First-principles data

Crystal  Symmetry  Case  observed  Functional  Remark  Result
WMoS3Te  R3m  Bi substituting for Te, 1 in 4  -  r2SCAN+D3(BJ)  -  lattice constant a 3.244 Å; lattice constant c 38.51 Å; mean distance from the doped site to its 3 nearest neighbours 2.886 Å; change in volume per atom -0.135 %
Ti5Si3 (pentatitanium trisilicide)  P63/mcm, No. 193  substitutional Au on the Ti site (15-fold site), substituted fraction x = 1/20  -  r²SCAN  -  lattice constant a 7.438 Å; lattice constant c 5.135 Å; mean distance from the doped site to its 15 nearest neighbours 3.027 Å; change in volume per atom -0.022 %
Ba2LaNbO6  P21/c  -  -  r²SCAN  -  lattice constant a 6.153 Å; lattice constant b 6.103 Å; lattice constant c 10.54 Å
chalcopyrite ZnGeP2  I-42d  Sn substituting for Ge, 1 in 16  -  r²SCAN  -  lattice constant a 5.460 Å; lattice constant c 10.77 Å; mean distance from the doped site to its 4 nearest neighbours 2.486 Å; change in volume per atom 0.837 %
magnesium metasilicate post-perovskite  Cmcm, No. 63  substitutional Nb on the Mg site, substituted fraction x = 1/12  -  HSE  -  lattice constant a 2.684 Å; lattice constant b 9.229 Å; lattice constant c 6.653 Å; mean distance from the doped site to its 8 nearest neighbours 2.268 Å; change in volume per atom 1.898 %
Ti2Pd  -  (101) film, about 12 Å thick  -  GGA-PBEsol  -  lattice constant a 3.086 Å; lattice constant b 10.27 Å; mean distance to the nearest neighbour 2.656 Å; height between the outermost atoms 10.50 Å
ScIr2Ga4  R-3m, No. 166  -  -  r²SCAN  -  lattice constant a 4.315 Å; lattice constant c 20.87 Å
HfZr2STe5  Cm, No. 8  -  -  r2SCAN+D3(BJ)  -  lattice constant a 15.02 Å; lattice constant b 3.909 Å; lattice constant c 9.586 Å; density 6.393 g/cm³; mean distance to the nearest neighbour 2.769 Å; β of the conventional cell 107.9 °
TiCu3S4  P-43m, No. 215  substitutional Cl on the S site, substituted fraction x = 1/16  -  r²SCAN  -  lattice constant a 5.471 Å; mean distance from the doped site to its 4 nearest neighbours 2.623 Å; change in volume per atom 1.375 %
delafossite copper indium oxide  R-3m, No. 166  substitutional As on the O site, substituted fraction x = 1/14  -  r²SCAN  -  lattice constant a 3.358 Å; lattice constant c 17.80 Å; mean distance from the doped site to its nearest neighbour 2.094 Å; change in volume per atom 5.276 %
SiO2  P6322  H substituting for O (site 1 of 2), 1 in 24  -  HSE  -  lattice constant a 5.093 Å; lattice constant c 8.665 Å; mean distance from the doped site to its 2 nearest neighbours 1.781 Å; change in volume per atom 1.338 %
NbRhPtCu  I-4m2, No. 119  substitutional Fe on the Pt site, substituted fraction x = 1/8  -  r²SCAN  -  lattice constant a 3.924 Å; lattice constant c 7.480 Å; mean distance from the doped site to its 12 nearest neighbours 2.701 Å; change in volume per atom -0.543 %
CuAu-ordered CuInS2  P-4m2  Co substituting for In, 1 in 8  -  r²SCAN  -  lattice constant a 3.897 Å; lattice constant c 5.461 Å; mean distance from the doped site to its 4 nearest neighbours 2.290 Å; change in volume per atom -2.252 %
CuBiO3  P21/c, No. 14  -  -  HSE  -  lattice constant a 6.301 Å; lattice constant b 5.190 Å; lattice constant c 8.774 Å; density 7.608 g/cm³; mean distance to the nearest neighbour 1.882 Å; β of the conventional cell 102.8 °
chalcopyrite cadmium tin arsenide  -  -  a = 6.094, c = 11.918 Å (chalcopyrite, x-ray diffraction)  r²SCAN  doubtful: the k-mesh, or the interpolation on it, may be too coarse  lattice constant a 6.200 Å; lattice constant c 11.86 Å
SnPSe3  P21/c, No. 14  substitutional Bi on the Se site (site 2 of 3), substituted fraction x = 1/24  -  r²SCAN  -  lattice constant a 7.146 Å; lattice constant b 7.839 Å; lattice constant c 12.16 Å; mean distance from the doped site to its nearest neighbour 2.681 Å; change in volume per atom 0.185 %